Calculated properties

Within r²SCAN, BaAg2PbSSe3 (Cm) (on the lattice of BaAg2GeSSe3) is found to have a density of states within about 0.2 eV of the Fermi energy of 0.556 states/eV per atom.

NbRu2Zn (Fm-3m) was studied in HSE06, where its density of states within about 0.2 eV of the Fermi energy equals 0.582 states/eV per atom and its mean magnitude of the group velocity on the Fermi surface equals 5.155 10⁵ m/s.

Within LDA, W₅Al₂C₃ (R3̄m) is found to have a density of states within about 0.2 eV of the Fermi energy of 0.624 states/eV per atom.

A two-dimensional structure of FeCoPI (isotropic in-plane strain of +3%) was studied in rSCAN, where its density of states within about 0.2 eV of the Fermi energy equals 0.714 states/eV per atom.

Within WC, TiCo₄Cu (F4̄3m) is found to have a density of states within about 0.2 eV of the Fermi energy of 1.336 states/eV per atom, a DOS spin polarization near EF of -61.95 % and a maximum atom-resolved spin moment of 1.087 Bohr magnetons.

elemental chlorine (I4/mmm) was studied in rev-vdW-DF2, where its density of states within about 0.2 eV of the Fermi energy equals 0.447 states/eV per atom and its mean magnitude of the group velocity on the Fermi surface equals 11.20 10⁵ m/s.

TaW₃Cu₂ (Cmmm) (+3% [010] uniaxial strain) was studied in HISS, where its density of states within about 0.2 eV of the Fermi energy equals 0.574 states/eV per atom, its E_strained − E_unstrained equals 11.94 meV per atom and its uniaxial normal stress (compression negative) equals 8.507 GPa.

Within SCAN, AgInSn (P4mm) (at 4 GPa) is found to have a density of states within about 0.2 eV of the Fermi energy of 0.384 states/eV per atom.

Within r²SCAN, Hf4C3O (R-3m) (on the lattice of Ti4C3O) is found to have a density of states within about 0.2 eV of the Fermi energy of 0.227 states/eV per atom.

CrCo₂Te₄ (C2/m) was studied in r²SCAN, where its density of states within about 0.2 eV of the Fermi energy equals 0.355 states/eV per atom, its DOS spin polarization near EF equals 67.88 % and its maximum atom-resolved spin moment equals 2.976 Bohr magnetons.

Within revTPSS, PtCu₃Al₄ (P4/mmm) is found to have a density of states within about 0.2 eV of the Fermi energy of 0.239 states/eV per atom.

L12 Fe₃Ga (-1.5% [111] uniaxial strain) was studied in PBEsol, where its density of states within about 0.2 eV of the Fermi energy equals 0.567 states/eV per atom, its mean magnitude of the group velocity on the Fermi surface equals 2.656 10⁵ m/s, its DOS spin polarization near EF equals -1.04 %, its maximum atom-resolved spin moment equals 2.292 Bohr magnetons, its E_strained − E_unstrained equals 2.909 meV per atom and its uniaxial normal stress (compression negative) equals -5.023 GPa. Measurements on unstrained Fe3Ga (Fm-3m) find an ordered moment of 2.18 μB (for Fe, 298 K, site D).

Within TM, Pb₇Si (P4̄m2) (remark: doubtful) is found to have a density of states within about 0.2 eV of the Fermi energy of 0.289 states/eV per atom.

NbCo₂Ir (Fm3̄m) was studied in r²SCAN, where its density of states within about 0.2 eV of the Fermi energy equals 1.083 states/eV per atom, its mean magnitude of the group velocity on the Fermi surface equals 3.133 10⁵ m/s, its DOS spin polarization near EF equals -15.18 % and its maximum atom-resolved spin moment equals 1.925 Bohr magnetons.

Within r2SCAN+D3(BJ), MgCd₈ (I4/mmm) is found to have a density of states within about 0.2 eV of the Fermi energy of 0.336 states/eV per atom.

V₇Sn (I4/mmm) was studied in HISS, where its density of states within about 0.2 eV of the Fermi energy equals 0.734 states/eV per atom.

Within r²SCAN, MoRu₆ (C2/m) is found to have a density of states within about 0.2 eV of the Fermi energy of 1.038 states/eV per atom.

Within r²SCAN, Ru3NiAl4 (Cmmm) is found to have a density of states within about 0.2 eV of the Fermi energy of 0.484 states/eV per atom.

Within r2SCAN+rVV10, Sc2AgCu2 (I4/mmm) is found to have a density of states within about 0.2 eV of the Fermi energy of 0.514 states/eV per atom.

Within PBEsol, ordered Sn₀.₄Si₀.₂Ge₀.₄ (R3m) is found to have a density of states within about 0.2 eV of the Fermi energy of 0.123 states/eV per atom.

Within LAK, ordered Cs₂.₅K₀.₅Bi (P6̄m2) is found to have a density of states within about 0.2 eV of the Fermi energy of 0.361 states/eV per atom.

Within LAK, TiFe₃PtNi (Amm2) (remark: doubtful) is found to have a density of states within about 0.2 eV of the Fermi energy of 0.602 states/eV per atom, a DOS spin polarization near EF of -57.80 % and a maximum atom-resolved spin moment of 2.868 Bohr magnetons.

Within LDA (VWN), Ti₆CoNi (P6̄m2) is found to have a density of states within about 0.2 eV of the Fermi energy of 1.456 states/eV per atom.

Within PBEsol, V₅CoSi₂ (P4̄m2) (+2.4% [110] uniaxial strain) is found to have a density of states within about 0.2 eV of the Fermi energy of 0.771 states/eV per atom, an E_strained − E_unstrained of 6.548 meV per atom and a uniaxial normal stress (compression negative) of 7.276 GPa.

Within HISS+SOC, La2Cu4P3 (I-4m2) (on the lattice of La2Pd4P3) is found to have a density of states within about 0.2 eV of the Fermi energy of 0.310 states/eV per atom.

TiNb₅NiPt (Pmm2) was studied in MS-PBEl, where its density of states within about 0.2 eV of the Fermi energy equals 0.782 states/eV per atom.

Ta₃Zr₂Fe₂ (C2/m) was studied in HSE06, where its density of states within about 0.2 eV of the Fermi energy equals 0.561 states/eV per atom.

CdTiGa2 (P4/mmm) was studied in optB88-vdW, where its density of states within about 0.2 eV of the Fermi energy equals 0.380 states/eV per atom and its mean magnitude of the group velocity on the Fermi surface equals 5.595 10⁵ m/s.

V₂GaC (P6₃/mmc) ((0001)-plane biaxial strain: -1%) was studied in TASK, where its density of states within about 0.2 eV of the Fermi energy equals 0.552 states/eV per atom.

Within MS-PBEl, MoRu₃ (Pmm2) is found to have a density of states within about 0.2 eV of the Fermi energy of 0.878 states/eV per atom and a mean magnitude of the group velocity on the Fermi surface of 4.638 10⁵ m/s.

Within LDA+SOC, rock-salt LuBi (Fm-3m) is found to have a density of states within about 0.2 eV of the Fermi energy of 0.187 states/eV per atom and a mean magnitude of the group velocity on the Fermi surface of 6.893 10⁵ m/s.

columbium (Fd3̄m) was studied in GW (G0W0 from PBEsol), where its density of states within about 0.2 eV of the Fermi energy equals 0.889 states/eV per atom.